Simulation summary

monoclinic ZrO$_{2}$ (P21/c) alloyed with Ge at 6.25% of the metal sites, clamped to the polar phase's (111) plane at -2% biaxial strain, in its own lowest orientation, one quasi-random Zr30Ge2O64 cell | HSE06 on r2SCAN+rVV10 geometries (remark: not checked against measurements; the monoclinic phase is strongly distorted) | calculated E$_{g}$ (counting any defect levels) 5.6 eV
hydroxylated α-cristobalite SiO$_{2}$(101) with 4.9 single silanols per nm², reaction O-H* + HfCp(NMe2)3 → O-Hf(NMe2)3* + CpH (first ligand exchange), 1.63 nm² cell | r2SCAN+rVV10 | ZPE contribution to the surface reaction barrier E$_{a}$, referenced to the adsorbed reactant -0.16 eV | zero-point vibrational contribution to the energy of the activated complex, relative to the separated reactants -0.14 eV | zero-point vibrational energy (ZPVE) correction to the adsorption energy of the reactant before it reacts 0.02 eV
CN adsorbate layer on the mixed Ni–Si termination of NiSi(010) (axis convention b < a < c), 1.16 nm² cell | optB88-vdW//rev-vdW-DF2 (remark: not checked against measurements; lies above a mixture of thinner and denser layers in rev-vdW-DF2) | coverage-dependent average formation energy per adsorbate, θ = 8.7 nm⁻², relative to CH$_{4}$, NH$_{3}$ and H$_{2}$ in the gas phase 2.49 eV | coverage-dependent average formation energy per adsorbate, θ = 10.4 nm⁻², relative to CH$_{4}$, NH$_{3}$ and H$_{2}$ in the gas phase 2.79 eV
isolated neutral Ti–Lu atom pair, lowest electronic state found, relative to the separate atoms | scalar-relativistic LDA (remark: not checked against measurements) | interaction energy ΔE$_{int}$ at 2.2 Å -2.257 eV